Computed values

[transition-state theory on ωB97M-V//r²SCAN+rVV10] SiOCH, modeled as methylated amorphous SiO2 with 2.8 Si-CH3 and 1.4 OH per nm², ethanol adsorbed, 1.45 nm² periodic slab, gas held at 10 Pa (remark: not checked against measurements; one patch of a glass that a learned potential made; the slab may have a lower form): base-10 logarithm of the equilibrium fractional coverage of the intact adsorbate at 250 °C, without reactions = -5.6
[transition-state theory on HSE06-D3(BJ)//r²SCAN+rVV10] amorphous Al2O3 with 7.2×10¹⁴ OH/cm², bis(cyclopentadienyl)cobalt adsorbed, 1.11 nm² periodic slab, gas held at 10 Pa (remark: not checked against measurements; one patch of a glass that a learned potential made; the slab has a lower form): base-10 logarithm of the equilibrium fractional coverage of the intact adsorbate at 250 °C, without reactions = -4.8
[transition-state theory on rev-vdW-DF2//r²SCAN+rVV10] Ru(0001) (clean surface), HfCl4 adsorbed on a full inhibitor layer of benzenethiol (bound by PhSH → C6H5* + S* + ½ H2; 1.9 per nm²), less one molecule per cell,, 1.57 nm² periodic slab, gas held at 10 Pa (remark: not checked against measurements; with estimated vibrations): base-10 logarithm of the equilibrium fractional coverage of the intact adsorbate at 250 °C, without reactions = 0.0
[transition-state theory on r²SCAN+rVV10] β-Si3N4(0001) with 6.0 OH and 6.0 NH per nm², tricarbonyl(trimethylenemethane)ruthenium adsorbed on a full inhibitor layer of bis(dimethylamino)dimethylsilane (bound by SiMe2(NMe2)2 + H* → SiC4H12N* + C2H7N; 2.0 per nm²), less one molecule per cell,, 1.50 nm² cell, gas at 10 Pa (remark: not checked against measurements; the slab has a lower form; with estimated vibrations): base-10 logarithm of the equilibrium fractional coverage of the intact adsorbate at 250 °C, without reactions = -7.8
[transition-state theory on r²SCAN+rVV10] clean TiN (100) facet, butanoic acid adsorbed, 1.16 nm² periodic slab, gas held at 10 Pa (remark: not checked against measurements): base-10 logarithm of the equilibrium fractional coverage of the intact adsorbate at 250 °C, without reactions = -1.1
[transition-state theory on rev-vdW-DF2//r²SCAN+rVV10] W(110) (clean surface), Si2Cl6 adsorbed, 1.13 nm² periodic slab, gas held at 10 Pa (remark: this method missed its lab check on desorption; a lower, reacted state exists): base-10 logarithm of the equilibrium fractional coverage of the intact adsorbate at 250 °C, without reactions = -7.5